Compound; Symmetry; Theory; Remark; ΔEf [eV per atom]; expt.
ScCuTe2; P3m1; SevenNet-l3i5 (machine-learned potential); -; -0.78; -
MnFe2Pt2Pd7; Pmm2; r²SCAN; doubtful: it includes the strain energy of another functional's geometry; -0.27; -
B2NP; P-6m2; rev-vdW-DF2; -; 0.12; -
B2 AlPt; Pm-3m, #221; PBE; -; -0.98; AlPt (P213): formation enthalpy = -47.95 kcal/mol (298 K)
CaAl2Si2-type Mg₂BaAs₂; -; PET-OMat-S+D3(BJ) (machine-learned potential); -; -0.93; -
alpha-trisilicon tetranitride; -; PBEsol+D3; doubtful: it includes the strain energy of another functional's geometry; -1.41; formation enthalpy = -828.9 kJ/mol, or -1.227 eV/atom (α)
Cs2AuPI6; P4/mmm; PET-OMAD-S (machine-learned potential); -; -0.79; -
Al₃LaBa₂O₉; P-3m1, #164; LDA; -; -3.21; -
Sn₂CGe; P-4m2, #115; rev-vdW-DF2; -; 0.68; -
Ag₃Au; Cmmm, #65; PET-MAD-S 1.6 (machine-learned potential); -; -0.04; -
LaInO3; P3m1; PW91; doubtful: it includes the strain energy of another functional's geometry; -2.35; -
Sr2HgP2; Ibam; PBE+D3; -; -0.77; -